- rhombohedral Zr4Nd3LaO14 in R-3m, No. 166, -3% equibiaxial strain in (11-20): DFT (PBEsol) largest local spin magnetic moment μ_spin 2.830 μB, average in-plane normal stress (+ tensile, − compressive) -9.970 GPa
- hexagonal GaAuS2 in P-6m2, No. 187, constrained to the AuGaSe2 lattice: PBE+D3(BJ) average nearest-neighbour interatomic distance 2.479 Å, mean distance between the S site and its first-shell neighbors 2.560 Å